Calculated properties

formula  symmetry  functional  volume [Å3/atom]
LaGeAl3  #107  HSE06  20.7